First-principles data

compound  space group  case  functional  result
F$_6$KTl$_2$V  No. 2  -  r2SCAN  largest spin moment on one atom 1.850 μB
ordered Al$_{0.75}$In$_{0.25}$N  No. 8  -0.75% [010] uniaxial strain  PBEsol  mean electron effective mass 0.24 m_e